Relaxed structures from a DFT study of these cases:
- an O vacancy with added NH near the interface of amorphous SiO2 on amorphous InGaZnO4
- an O vacancy near the interface of amorphous SiO2 on amorphous InGaZnO4

They can include metastable forms and reference structures, such as a clean host or a free molecule. Learned potentials proposed many of the starting structures, and made any amorphous part.

A periodic cell (Ga20HIn20NO149Si35Zn20, charge +3, net moment 1 μB), relaxed in r2SCAN:
246
Lattice="11 0 0 0 11 0 0 0 26.3236" pbc="T T T"
O 7.621 9.985 0.146
Si 9.317 10.119 0.081
O 4.653 10.27 0.27
O 6.698 1.902 0.422
O 1.559 7.458 0.545
O 9.733 0.568 0.565
O 4.633 3.769 0.608
Zn 0.457 5.782 0.563
Ga 6.276 0.158 0.723
Zn 8.802 2.171 0.652
O 2.124 2.506 0.747
O 1.967 10.388 0.819
In 5.425 5.812 0.923
O 9.553 5.993 1.039
O 10.009 9.037 1.113
O 6.674 7.482 1.174
Ga 0.913 8.788 1.841
Zn 3.017 3.889 1.948
In 8.671 7.589 1.913
In 1.81 1.022 2.182
O 1.072 4.751 2.209
O 9.054 3.218 2.254
Zn 4.55 9.468 2.515
O 6.078 10.844 2.509
O 4.332 5.463 2.691
O 2.698 8.509 2.821
Ga 10.697 3.658 2.902
O 10.947 7.546 3.088
O 6.039 2.904 3.209
O 0.701 10.291 3.173
O 3.465 10.989 3.26
O 0.478 2.079 3.428
O 3.179 2.601 3.451
Zn 7.874 2.507 3.556
Zn 3.668 7.048 3.687
O 8.191 8.586 3.706
Ga 5.576 4.576 3.791
Zn 0.825 5.975 3.833
In 5.001 1.255 3.93
Zn 7.361 10.301 3.904
O 7.043 5.699 3.96
Ga 2.247 9.882 4.138
O 5.138 8.307 4.193
O 8.517 0.831 4.343
O 10.364 4.609 4.529
In 10.651 0.624 4.697
Zn 6.832 7.471 4.84
In 9.99 8.237 4.817
O 2.421 6.21 4.918
Ga 2.573 2.263 5.151
O 6.024 10.843 5.246
O 1.804 0.604 5.414
In 8.415 5.033 5.425
O 4.801 4.66 5.46
O 7.333 3.211 5.625
O 2.739 9.044 5.694
O 10.749 9.847 5.817
O 4.305 1.957 5.909
Zn 4.909 9.3 5.911
O 8.604 7.065 5.964
O 0.194 7.04 6.149
Ga 3.173 5.037 6.242
O 10.153 1.927 6.334
O 1.901 3.594 6.302
Zn 10.895 3.738 6.306
In 8.003 1.345 6.451
Ga 1.912 7.562 6.479
Ga 5.651 3.534 6.716
O 6.169 7.963 6.856
O 8.254 10.442 7.206
In 2.014 10.529 7.241
O 9.453 4.815 7.337
O 3.021 6.418 7.429
Ga 4.575 0.998 7.587
Ga 10.003 6.69 7.555
O 4.306 10.181 7.551
O 6.19 1.862 7.668
O 6.606 4.931 7.683
Ga 7.512 8.861 7.747
Zn 10.083 9.854 7.659
O 4.042 3.934 7.884
O 1.596 8.659 8.159
O 2.83 1.279 8.257
Zn 10.435 1.716 8.325
Zn 5.646 6.62 8.287
Ga 2.423 3.078 8.391
O 9.182 8.177 8.414
O 0.361 0.046 8.48
O 8.531 2.21 8.539
Ga 7.986 4.043 8.597
O 0.594 3.289 8.751
O 0.337 6.217 8.843
In 2.301 6.994 9.372
O 4.382 7.656 9.435
Ga 6.851 1.5 9.544
O 6.876 9.263 9.455
Ga 10.803 4.691 9.683
In 4.804 9.626 9.726
O 5.118 0.714 9.763
Zn 4.854 4.122 9.757
O 6.639 3.351 9.976
O 8.962 4.821 9.993
Zn 0.966 9.642 9.954
O 3.137 3.073 10.219
O 6.344 6.231 10.394
O 3.536 5.585 10.509
In 8.492 9.169 10.719
O 2.867 10.082 10.681
O 10.252 10.23 10.73
In 3.099 1.11 10.754
O 7.838 0.895 11.047
O 1.408 8.005 11.097
Ga 7.941 5.861 11.184
Ga 4.794 6.773 11.248
O 0.599 4.978 11.326
Zn 2.495 4.311 11.524
Ga 10.457 0.837 11.614
O 9.921 2.633 11.599
O 9.049 7.258 11.62
O 1.226 1.332 11.804
In 7.84 2.894 11.841
O 4.747 8.498 12.013
In 0.181 6.885 12.36
O 5.761 2.637 12.483
O 7.571 4.804 12.633
O 7.516 9.361 12.599
In 2.702 8.94 12.689
Zn 0.022 3.81 12.753
O 3.618 1.083 12.861
O 4.451 5.744 13.046
Zn 7.864 0.246 13.066
O 9.909 0.089 13.292
Si 5.079 1.489 13.421
O 2.265 4.272 13.421
O 2.126 6.969 13.472
Ga 5.75 9.188 13.489
O 5.938 0.13 13.551
O 10.316 5.42 13.649
Zn 8.476 7.911 13.554
O 10.369 8.412 13.617
In 5.856 4.337 13.82
O 1.312 10.194 13.813
In 1.763 1.338 13.874
O 8.105 2.068 13.925
Si 3.007 5.666 13.909
N 10.844 2.478 14.149
Si 10.726 9.902 14.104
O 6.636 7.799 14.431
O 4.046 9.274 14.458
O 4.913 2.463 14.75
Si 9.26 2.469 14.974
Si 9.748 5.411 15.174
H 4.095 2.408 15.306
O 8.634 6.607 15.315
O 9.043 3.986 15.469
O 6.32 5.285 15.496
O 3.396 5.598 15.475
Si 6.988 6.716 15.62
O 10.213 10.037 15.631
O 2.48 1.845 15.709
Si 4.033 9.647 16.067
O 9.518 1.503 16.221
O 10.986 5.614 16.159
O 5.298 10.632 16.263
O 2.694 10.404 16.567
O 7.796 10.653 16.638
Si 9.378 10.945 16.683
O 4.346 3.682 17.026
Si 3.555 5.088 17.02
O 4.267 8.369 16.999
Si 2.498 0.952 17.07
O 6.68 7.315 17.078
Si 6.406 0.164 17.308
O 6.246 1.779 17.404
O 2.059 4.905 17.619
Si 0.535 5.452 17.667
O 1.143 1.112 17.916
Si 5.265 7.445 17.881
O 3.733 1.399 18.027
Si 4.913 2.518 17.993
O 4.447 6.057 17.963
O 9.966 10.71 18.151
O 0.5 6.938 18.299
O 10.574 4.456 18.504
O 6.258 10.564 18.796
Si 10.966 0.712 18.951
O 10.065 2.001 19.322
O 5.676 8.063 19.321
O 5.282 3.12 19.439
O 2.516 7.991 19.671
Si 10.334 3.513 19.801
Si 1.03 7.343 19.761
Si 5.729 9.576 19.953
O 0.561 0.006 20.261
O 3.096 4.173 20.428
O 4.196 9.887 20.375
O 0.049 8.423 20.456
O 0.662 3.454 20.715
Si 4.659 3.902 20.698
O 9.097 4.059 20.715
O 1.124 6.005 20.657
O 5.329 5.362 20.925
Si 3.23 8.724 20.937
Si 1.713 4.586 21.134
Si 0.567 9.741 21.262
O 6.584 9.735 21.308
O 4.013 7.596 21.806
O 2.066 9.433 21.806
O 4.862 3.027 22.041
Si 5.027 6.387 22.14
Si 8.775 3.949 22.295
O 6.463 6.999 22.524
O 10.649 10.034 22.535
O 7.456 3.061 22.556
O 1.912 4.689 22.728
Si 6.604 10.369 22.819
O 5.951 0.848 22.853
O 8.905 8.081 22.875
Si 6.021 2.441 22.999
O 10.095 3.378 23.038
O 8.542 5.417 23.022
Si 7.883 6.897 23.243
O 8.173 10.612 23.16
O 4.388 5.521 23.386
Si 9.373 9.569 23.37
Si 2.928 5.017 23.923
O 5.91 9.43 23.925
O 5.709 2.872 24.538
Si 10.545 3.4 24.594
O 0.715 2.314 24.839
O 2.961 3.651 24.816
O 2.369 6.293 24.775
O 7.641 6.945 24.866
O 9.755 9.584 24.943
O 2.823 9.056 25.112
O 2.969 0.882 25.194
O 10.884 4.901 25.18
Si 2.222 2.338 25.447
O 9.125 3.147 25.384
In 6.212 8.421 25.637
In 8.709 5.258 25.651
Si 2.759 7.54 25.73
Si 3.092 10.433 25.952
Si 5.918 3.214 26.096
O 4.319 7.279 26.214
O 6.865 4.547 26.307

A periodic cell (Ga20HIn20NO149Si35Zn20, charge +4), relaxed in r2SCAN:
246
Lattice="11 0 0 0 11 0 0 0 26.3236" pbc="T T T"
O 6.877 4.576 0.017
Si 9.333 10.132 0.095
O 7.631 10.024 0.176
O 4.612 10.309 0.339
O 6.701 1.933 0.402
Zn 8.844 2.159 0.532
O 9.792 0.569 0.568
O 4.632 3.801 0.599
Zn 0.465 5.794 0.552
O 1.557 7.471 0.562
Ga 6.269 0.192 0.723
O 2.042 2.541 0.723
O 1.922 10.401 0.814
In 5.449 5.847 0.951
O 9.577 5.997 1.071
O 10.012 9.037 1.126
O 6.744 7.483 1.177
Ga 0.861 8.815 1.843
Zn 3.007 3.929 1.872
In 8.719 7.588 1.984
In 1.741 1.044 2.144
O 9.165 3.155 2.178
O 1.068 4.789 2.246
Zn 4.476 9.532 2.445
O 6.058 10.945 2.52
O 4.311 5.495 2.692
Ga 10.711 3.683 2.932
O 2.531 8.536 2.851
O 3.394 0.015 3.248
O 10.831 7.584 3.164
O 0.623 10.389 3.174
Zn 7.882 2.444 3.342
O 3.179 2.642 3.34
O 6.076 2.969 3.256
O 0.593 2.183 3.641
Zn 3.585 7.089 3.634
In 4.929 1.333 3.849
Ga 5.54 4.621 3.806
Zn 0.765 6.023 3.832
O 8.148 8.611 3.778
Zn 7.292 10.336 3.912
O 7.025 5.727 3.955
O 5.041 8.384 4.027
Ga 2.172 9.925 4.151
O 8.521 0.856 4.269
O 10.276 4.623 4.554
In 10.595 0.596 4.731
Zn 6.69 7.516 4.676
Ga 2.322 2.304 4.944
O 2.37 6.217 4.924
In 9.923 8.232 4.942
O 5.978 0.063 5.302
O 1.772 0.594 5.441
In 8.347 5.054 5.435
O 4.787 4.77 5.494
O 2.68 9.052 5.691
O 4.132 2.092 5.751
O 7.252 3.267 5.815
Zn 4.873 9.356 5.795
O 10.82 9.817 5.899
O 8.591 7.048 6.107
O 1.757 3.585 6.25
Ga 3.08 4.974 6.202
O 0.189 6.982 6.238
In 7.792 1.237 6.322
Zn 10.761 3.676 6.284
O 10.023 1.875 6.37
Ga 1.918 7.544 6.454
Ga 5.566 3.56 6.72
O 6.083 7.942 6.662
O 8.242 10.265 6.92
Ga 4.402 0.938 7.159
In 1.876 10.471 7.249
O 9.326 4.765 7.425
O 3.145 6.43 7.387
O 4.247 10.168 7.537
O 5.924 1.831 7.65
Ga 10.008 6.603 7.633
Ga 7.49 8.717 7.584
Zn 9.976 9.834 7.699
O 3.859 3.912 7.815
O 6.362 4.878 7.948
Zn 5.25 6.625 7.855
O 2.811 1.213 8.231
O 1.608 8.572 8.185
Zn 10.296 1.647 8.317
Ga 2.314 2.989 8.351
O 8.33 2.061 8.517
O 9.127 8.078 8.477
Ga 7.952 4 8.624
O 0.25 10.981 8.584
O 0.509 3.167 8.832
O 0.361 6.088 8.94
O 6.901 9.383 9.248
Ga 6.662 1.504 9.36
In 2.386 6.917 9.365
O 4.474 7.626 9.398
Zn 4.844 4.092 9.584
In 4.831 9.644 9.611
Ga 10.894 4.584 9.877
Zn 0.937 9.459 9.929
O 6.604 3.282 10.027
O 5.265 0.63 10.156
O 3.083 3.029 10.19
O 9.017 4.487 10.174
O 3.788 5.534 10.517
In 3.052 1.055 10.639
O 6.764 6.659 10.646
In 8.345 8.686 10.567
O 2.843 10.041 10.615
O 10.196 9.706 10.784
O 1.543 7.875 11.087
Ga 5.018 6.817 11.158
O 8.521 0.979 11.288
Ga 8.097 5.673 11.348
Zn 2.654 4.332 11.52
O 0.748 4.866 11.507
Ga 10.289 0.34 11.557
O 0.96 1.153 11.741
O 9.228 7.056 11.713
In 7.706 2.772 11.856
O 4.793 8.513 11.945
In 0.261 6.849 12.363
O 5.675 2.621 12.483
O 9.977 2.864 12.519
O 7.559 9.296 12.502
In 2.793 8.901 12.607
O 7.616 4.622 12.743
O 3.539 1.022 12.779
Zn 7.915 0.137 13.124
O 4.685 5.865 13.099
O 5.928 0.086 13.419
Si 5.011 1.411 13.355
Ga 5.804 9.135 13.418
O 9.976 10.972 13.42
O 2.663 4.345 13.501
O 2.234 6.981 13.474
Zn 8.524 7.892 13.525
Zn 0.815 4.178 13.6
In 1.676 1.087 13.733
N 10.397 2.768 13.666
O 10.409 8.274 13.729
O 10.399 5.434 13.789
O 1.349 10.009 13.812
In 5.861 4.246 13.914
Si 3.275 5.841 13.951
O 7.881 1.987 14.072
Si 10.774 9.752 14.208
O 6.727 7.78 14.4
O 4.133 9.22 14.431
O 4.824 2.334 14.729
Si 9.085 2.466 14.994
H 3.959 2.369 15.191
Si 9.758 5.424 15.286
O 8.668 6.607 15.433
O 2.168 1.875 15.538
O 9.045 3.973 15.531
O 6.379 5.279 15.523
O 3.51 5.816 15.538
Si 7.015 6.728 15.635
O 10.301 9.934 15.738
O 9.743 1.465 16.043
Si 4.094 9.671 16.022
O 0.048 5.553 16.208
O 5.375 10.635 16.221
O 2.737 10.487 16.372
O 7.86 10.786 16.592
Si 9.457 10.959 16.674
Si 2.423 0.997 16.921
O 4.418 3.793 16.924
Si 3.633 5.196 17.048
O 6.663 7.393 17.047
O 4.254 8.455 17.052
Si 6.447 0.22 17.28
O 6.252 1.835 17.35
O 2.139 4.949 17.623
Si 0.61 5.474 17.721
O 3.693 1.514 17.777
O 1.152 1.067 17.886
Si 4.907 2.589 17.892
Si 5.286 7.534 17.907
O 4.501 6.13 18.032
O 9.954 10.765 18.175
O 0.547 6.977 18.3
O 10.644 4.482 18.537
O 6.291 10.635 18.773
Si 10.991 0.735 18.966
O 10.113 2.04 19.308
O 5.745 8.144 19.328
O 5.204 3.143 19.37
O 2.542 8.034 19.67
Si 10.368 3.54 19.826
Si 1.057 7.389 19.773
Si 5.767 9.658 19.957
O 0.583 0.045 20.28
O 4.222 9.937 20.359
O 3.101 4.231 20.453
O 0.076 8.469 20.461
Si 4.662 3.926 20.675
O 9.1 4.082 20.685
O 1.13 6.042 20.656
O 0.684 3.482 20.751
O 5.361 5.374 20.909
Si 3.266 8.768 20.933
Si 1.719 4.632 21.163
Si 0.598 9.777 21.284
O 6.606 9.821 21.317
O 4.043 7.624 21.783
O 2.104 9.473 21.809
O 4.889 3.026 21.995
Si 5.046 6.404 22.122
Si 8.78 3.988 22.27
O 7.47 3.093 22.534
O 6.471 7.034 22.519
O 10.685 10.055 22.563
O 1.902 4.75 22.754
Si 6.636 10.416 22.848
O 5.969 0.886 22.91
O 8.908 8.123 22.858
Si 6.038 2.483 22.993
O 10.114 3.431 22.994
O 8.556 5.46 22.969
Si 7.9 6.926 23.221
O 8.209 10.659 23.17
O 4.396 5.534 23.361
Si 9.393 9.595 23.379
Si 2.948 5.036 23.934
O 5.956 9.463 23.955
O 5.722 2.955 24.521
Si 10.543 3.448 24.552
O 0.697 2.338 24.79
O 2.966 3.652 24.803
O 2.423 6.295 24.826
O 7.668 6.953 24.849
O 9.747 9.575 24.958
O 2.831 9.068 25.13
O 2.948 0.898 25.205
O 10.893 4.928 25.176
O 9.103 3.196 25.309
Si 2.191 2.354 25.421
In 6.28 8.426 25.649
In 8.722 5.291 25.68
Si 2.778 7.559 25.768
Si 3.066 10.451 25.964
Si 5.923 3.256 26.087
O 4.34 7.335 26.276

A periodic cell (Ga20HIn20NO149Si35Zn20, charge +2), relaxed in r2SCAN:
246
Lattice="11 0 0 0 11 0 0 0 26.3236" pbc="T T T"
O 6.871 4.58 0.005
Si 9.337 10.14 0.086
O 7.637 10.018 0.157
O 4.684 10.31 0.246
O 6.707 1.933 0.408
O 9.771 0.591 0.527
Zn 8.832 2.189 0.63
O 4.634 3.798 0.601
Zn 0.459 5.799 0.596
O 1.56 7.484 0.561
Ga 6.293 0.192 0.742
O 2.1 2.538 0.752
O 2.001 10.426 0.833
In 5.445 5.846 0.96
O 9.562 6.027 1.056
O 10.024 9.059 1.125
O 6.715 7.501 1.176
Zn 3.029 3.924 1.939
Ga 0.906 8.806 1.879
In 8.703 7.616 1.963
In 1.842 1.044 2.201
O 1.081 4.776 2.246
O 9.139 3.18 2.26
O 6.092 10.873 2.525
Zn 4.571 9.472 2.575
O 4.34 5.467 2.707
O 2.633 8.519 2.852
Ga 10.735 3.657 2.961
O 10.902 7.569 3.132
O 6.078 2.927 3.214
O 0.701 10.354 3.172
O 3.476 10.987 3.293
O 3.222 2.608 3.402
Zn 7.907 2.495 3.527
O 0.612 2.146 3.596
Zn 3.646 7.062 3.699
Ga 5.581 4.581 3.816
O 8.179 8.591 3.759
In 5.016 1.284 3.928
Zn 0.797 6 3.871
Zn 7.364 10.326 3.941
O 7.062 5.685 3.979
O 5.123 8.308 4.13
Ga 2.232 9.897 4.173
O 8.575 0.834 4.307
O 10.341 4.615 4.571
In 10.655 0.603 4.739
Zn 6.787 7.462 4.807
O 2.415 6.192 4.929
In 9.96 8.22 4.898
Ga 2.468 2.276 5.054
O 6.066 10.984 5.319
O 1.828 0.583 5.444
O 4.821 4.694 5.496
In 8.386 5.02 5.481
O 7.307 3.192 5.689
O 2.733 9.022 5.705
O 4.247 2.023 5.844
O 10.839 9.803 5.842
Zn 4.946 9.316 5.879
O 8.603 7.043 6.039
O 0.195 6.983 6.194
O 10.111 1.906 6.349
O 1.874 3.577 6.3
Zn 10.865 3.705 6.322
Ga 3.162 5.009 6.25
In 7.891 1.244 6.404
Ga 1.913 7.545 6.487
Ga 5.65 3.536 6.75
O 6.152 7.919 6.804
O 8.332 10.313 7.033
In 2.025 10.484 7.264
Ga 4.543 0.973 7.367
O 9.427 4.771 7.406
O 3.008 6.387 7.445
Ga 10.031 6.624 7.615
Ga 7.548 8.778 7.64
O 4.291 10.178 7.567
O 6.11 1.831 7.723
Zn 10.115 9.805 7.691
O 6.608 4.896 7.761
O 4.021 3.918 7.892
Zn 5.639 6.596 8.24
O 1.578 8.613 8.17
O 2.885 1.256 8.269
Zn 10.406 1.671 8.301
Ga 2.413 3.04 8.39
O 0.376 0.028 8.489
O 8.48 2.111 8.531
O 9.174 8.105 8.452
Ga 8.009 3.968 8.641
O 0.587 3.23 8.798
O 0.335 6.155 8.938
O 6.9 9.327 9.313
In 2.338 6.981 9.384
O 4.434 7.631 9.416
Ga 6.853 1.46 9.596
In 4.842 9.629 9.669
Zn 4.855 4.03 9.756
Ga 10.88 4.621 9.815
O 6.653 3.32 10.03
Zn 0.959 9.652 9.978
O 5.222 0.655 10.051
O 9.022 4.561 10.148
O 3.109 3.042 10.238
O 6.489 6.336 10.415
O 3.645 5.552 10.521
In 8.431 8.916 10.607
O 2.905 10.009 10.615
O 10.138 10.036 10.615
In 3.072 1.046 10.673
O 8.079 0.971 11.075
O 1.419 7.987 11.077
Ga 7.987 5.736 11.23
Ga 4.885 6.774 11.219
O 0.689 4.925 11.442
Zn 2.583 4.323 11.549
Ga 10.253 0.612 11.56
O 1.092 0.952 11.574
O 9.087 7.146 11.609
In 7.861 2.868 11.949
O 4.732 8.472 11.991
O 10.021 2.425 12.241
In 0.184 6.883 12.316
O 5.711 2.629 12.492
O 7.453 9.28 12.497
In 2.707 8.96 12.629
O 7.557 4.76 12.71
O 3.485 1.103 12.806
Zn 7.792 0.168 13.041
O 4.568 5.821 13.09
Zn 0.53 4.12 13.33
O 9.789 10.857 13.258
O 5.843 0.097 13.44
Si 4.969 1.457 13.361
O 2.173 7.019 13.443
Ga 5.729 9.143 13.446
O 2.458 4.369 13.495
Zn 8.444 7.878 13.513
N 10.637 2.454 13.608
In 1.519 1.219 13.691
O 10.306 5.545 13.706
O 10.332 8.274 13.669
O 1.244 10.086 13.803
In 5.829 4.263 13.883
Si 3.136 5.815 13.935
O 7.981 1.984 13.987
Si 10.664 9.774 14.116
O 6.659 7.788 14.429
O 4.053 9.246 14.448
O 4.781 2.38 14.732
Si 9.304 2.428 14.802
H 3.888 2.36 15.164
Si 9.719 5.409 15.203
O 9.098 3.927 15.388
O 8.602 6.57 15.421
O 2.251 1.837 15.539
O 6.287 5.279 15.522
O 3.419 5.802 15.523
Si 6.965 6.707 15.637
O 10.181 9.929 15.65
O 9.745 1.47 16.019
Si 4.035 9.68 16.04
O 10.976 5.582 16.178
O 5.316 10.65 16.228
O 2.684 10.45 16.477
O 7.814 10.811 16.583
Si 9.415 10.986 16.611
Si 2.414 1.001 16.928
O 4.35 3.788 16.951
Si 3.56 5.189 17.029
O 4.241 8.442 17.037
O 6.638 7.349 17.072
Si 6.407 0.236 17.264
O 6.212 1.846 17.358
O 2.069 4.946 17.62
Si 0.537 5.471 17.678
O 3.671 1.493 17.836
O 1.13 1.127 17.887
Si 4.864 2.586 17.899
Si 5.247 7.512 17.897
O 4.429 6.126 18.021
O 9.943 10.769 18.109
O 0.496 6.965 18.294
O 10.586 4.486 18.531
O 6.262 10.629 18.757
Si 10.955 0.74 18.922
O 10.068 2.032 19.316
O 5.698 8.132 19.324
O 5.194 3.143 19.377
O 2.512 8.029 19.654
Si 10.333 3.535 19.816
Si 1.03 7.373 19.754
Si 5.737 9.653 19.932
O 0.534 0.026 20.238
O 4.195 9.938 20.349
O 3.079 4.202 20.464
O 0.047 8.448 20.452
O 0.653 3.481 20.74
Si 4.646 3.919 20.674
O 9.089 4.079 20.716
O 1.123 6.038 20.655
O 5.325 5.379 20.895
Si 3.237 8.767 20.912
Si 1.696 4.622 21.158
Si 0.563 9.771 21.25
O 6.585 9.821 21.29
O 4.019 7.631 21.772
O 2.071 9.477 21.781
O 4.894 3.034 22.003
Si 5.021 6.409 22.109
Si 8.779 3.979 22.301
O 6.459 7.015 22.496
O 10.657 10.047 22.536
O 7.472 3.076 22.561
O 1.879 4.742 22.751
Si 6.619 10.403 22.824
O 5.956 0.876 22.903
O 8.89 8.11 22.861
Si 6.031 2.474 23.004
O 10.107 3.427 23.038
O 8.538 5.451 23.005
Si 7.871 6.923 23.235
O 8.191 10.647 23.151
O 4.37 5.541 23.347
Si 9.377 9.587 23.372
Si 2.922 5.052 23.931
O 5.949 9.426 23.91
O 5.712 2.94 24.53
Si 10.546 3.45 24.6
O 0.709 2.351 24.835
O 2.957 3.68 24.814
O 2.397 6.331 24.792
O 7.627 6.965 24.855
O 9.75 9.577 24.944
O 2.837 9.086 25.129
O 2.97 0.919 25.197
O 10.898 4.941 25.195
O 9.116 3.2 25.37
Si 2.212 2.369 25.452
In 8.713 5.303 25.676
In 6.228 8.46 25.66
Si 2.77 7.573 25.76
Si 3.113 10.47 25.96
Si 5.925 3.251 26.098
O 4.33 7.316 26.253

A periodic cell (Ga20HIn20NO149Si35Zn20, charge +4), relaxed in r2SCAN:
246
Lattice="11 0 0 0 11 0 0 0 26.3236" pbc="T T T"
O 6.874 4.562 0.003
Si 9.329 10.12 0.077
O 7.628 10.013 0.167
O 4.599 10.307 0.338
O 6.705 1.924 0.404
O 9.796 0.558 0.54
Zn 8.848 2.145 0.503
Zn 0.467 5.794 0.525
O 1.565 7.463 0.544
O 4.63 3.787 0.589
Ga 6.264 0.181 0.705
O 2.028 2.535 0.707
O 1.907 10.39 0.796
In 5.446 5.835 0.929
O 9.581 5.991 1.059
O 10.014 9.032 1.111
O 6.747 7.467 1.159
Zn 3.001 3.933 1.847
Ga 0.867 8.814 1.818
In 8.718 7.584 1.966
In 1.727 1.041 2.12
O 9.176 3.162 2.137
O 1.076 4.8 2.224
Zn 4.471 9.547 2.433
O 6.053 10.957 2.505
O 4.311 5.508 2.673
O 2.538 8.551 2.834
Ga 10.716 3.696 2.902
O 10.84 7.589 3.132
O 3.388 0.036 3.228
O 6.083 2.993 3.248
O 0.615 10.395 3.164
Zn 7.882 2.454 3.286
O 3.187 2.662 3.32
O 0.595 2.195 3.609
Zn 3.599 7.106 3.613
O 8.154 8.638 3.749
In 4.927 1.357 3.826
Ga 5.543 4.647 3.792
Zn 0.773 6.035 3.816
O 7.029 5.752 3.93
Zn 7.296 10.362 3.892
O 5.05 8.404 4.02
Ga 2.17 9.942 4.13
O 8.52 0.886 4.247
O 10.286 4.631 4.529
In 10.592 0.63 4.714
Zn 6.711 7.543 4.67
Ga 2.323 2.334 4.918
O 2.377 6.25 4.905
In 9.935 8.27 4.896
O 5.986 0.098 5.28
O 1.766 0.628 5.422
In 8.362 5.061 5.393
O 4.792 4.816 5.481
O 4.137 2.127 5.731
O 2.682 9.091 5.677
O 7.244 3.307 5.814
Zn 4.881 9.398 5.77
O 10.803 9.854 5.885
O 8.614 7.049 6.047
O 1.756 3.622 6.202
Ga 3.075 5.004 6.182
O 0.195 7.035 6.191
In 7.785 1.284 6.301
Zn 10.768 3.702 6.28
O 10.011 1.908 6.354
Ga 1.922 7.581 6.43
Ga 5.557 3.596 6.702
O 6.107 7.994 6.655
O 8.23 10.333 6.933
Ga 4.394 0.986 7.148
In 1.867 10.515 7.229
O 9.318 4.8 7.422
O 3.147 6.469 7.367
O 4.261 10.212 7.51
O 5.913 1.882 7.648
Ga 9.971 6.665 7.559
Ga 7.457 8.812 7.614
Zn 9.971 9.868 7.683
O 3.843 3.947 7.789
Zn 5.239 6.668 7.807
O 6.334 4.909 7.958
O 2.806 1.242 8.219
O 1.613 8.624 8.17
Zn 10.28 1.675 8.302
Ga 2.322 3.017 8.355
O 9.097 8.13 8.444
O 8.322 2.104 8.517
O 0.241 0.016 8.575
Ga 7.943 4.04 8.625
O 0.505 3.215 8.766
O 0.349 6.176 8.849
In 2.374 6.969 9.34
O 4.476 7.7 9.349
O 6.894 9.458 9.282
Ga 6.647 1.574 9.364
Zn 4.873 4.139 9.54
In 4.811 9.722 9.584
Ga 10.87 4.665 9.743
Zn 0.961 9.52 9.926
O 6.625 3.336 10.05
O 5.26 0.69 10.157
O 3.099 3.067 10.175
O 9.028 4.531 10.168
O 3.81 5.592 10.452
O 6.785 6.709 10.604
In 8.349 8.728 10.573
O 2.869 10.072 10.614
In 3.039 1.096 10.677
O 10.209 9.74 10.798
Ga 5.03 6.889 11.05
O 1.562 7.925 11.084
O 8.601 1.069 11.337
O 0.781 4.985 11.332
Ga 8.096 5.715 11.341
Zn 2.742 4.392 11.505
Ga 10.344 0.381 11.556
O 1.012 1.165 11.714
O 9.224 7.105 11.702
In 7.773 2.831 11.909
O 4.789 8.487 11.973
In 0.25 6.944 12.353
O 5.731 2.592 12.496
O 7.565 9.305 12.523
In 2.8 8.9 12.647
O 7.585 4.679 12.736
O 3.542 1.047 12.793
O 10.21 2.801 12.821
Zn 7.905 0.15 13.117
Zn 0.595 4.186 13.111
O 4.542 5.713 13.103
O 9.98 0.007 13.437
O 5.919 0.065 13.434
Si 5.024 1.406 13.365
Ga 5.804 9.118 13.442
O 2.445 4.275 13.454
O 2.182 6.953 13.487
Zn 8.521 7.89 13.553
O 10.358 5.482 13.704
O 10.396 8.331 13.746
In 1.682 1.164 13.787
O 1.356 10.058 13.834
N 10.527 2.245 13.915
In 5.821 4.238 13.917
Si 3.14 5.73 13.961
O 7.905 1.955 14.102
Si 10.792 9.793 14.248
O 6.719 7.745 14.409
O 4.117 9.2 14.437
O 4.823 2.337 14.727
Si 9.09 2.366 15.089
H 3.964 2.309 15.221
Si 9.791 5.398 15.222
O 9.139 3.921 15.442
O 8.671 6.557 15.411
O 6.375 5.238 15.533
O 3.427 5.671 15.537
O 2.314 1.816 15.613
Si 7.023 6.681 15.64
O 10.313 9.979 15.771
Si 4.08 9.614 16.04
O 0.062 5.55 16.166
O 5.355 10.586 16.231
O 9.573 1.442 16.282
O 2.728 10.399 16.453
O 7.833 10.619 16.673
Si 9.415 10.886 16.783
Si 2.462 0.926 16.985
O 4.382 3.7 16.971
O 4.268 8.365 17.021
Si 3.596 5.105 17.064
O 6.681 7.329 17.065
Si 6.424 0.143 17.308
O 6.256 1.764 17.365
O 2.107 4.902 17.664
Si 0.578 5.437 17.695
O 1.144 1.016 17.891
O 3.718 1.409 17.889
Si 4.913 2.511 17.935
Si 5.286 7.457 17.902
O 4.495 6.054 18.01
O 0.503 6.935 18.291
O 9.963 10.666 18.261
O 10.602 4.434 18.491
O 6.242 10.584 18.803
Si 0.006 0.682 18.994
O 10.117 1.985 19.32
O 5.714 8.081 19.329
O 5.236 3.093 19.398
O 2.514 7.997 19.654
Si 10.361 3.501 19.798
Si 1.025 7.356 19.756
Si 5.734 9.591 19.971
O 0.631 0.017 20.307
O 3.112 4.219 20.438
O 0.053 8.445 20.447
O 4.195 9.876 20.381
O 1.111 6.017 20.649
O 0.688 3.463 20.71
Si 4.668 3.891 20.68
O 9.094 4.042 20.66
O 5.385 5.329 20.917
Si 3.237 8.701 20.933
Si 1.72 4.61 21.139
Si 0.593 9.733 21.289
O 6.584 9.759 21.325
O 4.018 7.551 21.768
O 2.082 9.386 21.832
O 4.865 3 22.011
Si 5.047 6.362 22.121
Si 8.77 3.96 22.243
O 7.46 3.064 22.518
O 6.457 7.021 22.521
O 10.671 10.032 22.556
O 1.906 4.72 22.733
O 8.901 8.096 22.84
Si 6.619 10.385 22.84
O 5.959 0.857 22.889
O 8.542 5.434 22.933
Si 6.03 2.454 22.986
O 10.11 3.414 22.969
Si 7.895 6.897 23.203
O 8.192 10.628 23.161
O 4.403 5.497 23.365
Si 9.379 9.567 23.366
Si 2.942 5.017 23.918
O 5.932 9.452 23.962
O 5.723 2.918 24.518
Si 10.538 3.436 24.527
O 0.688 2.325 24.77
O 2.957 3.641 24.798
O 2.417 6.286 24.799
O 7.674 6.927 24.832
O 9.733 9.546 24.945
O 2.831 9.06 25.114
O 2.939 0.888 25.195
O 10.888 4.916 25.156
O 9.095 3.185 25.281
Si 2.18 2.343 25.406
In 6.289 8.402 25.633
In 8.722 5.274 25.674
Si 2.78 7.547 25.742
Si 3.059 10.441 25.951
Si 5.922 3.24 26.079
O 4.343 7.319 26.247
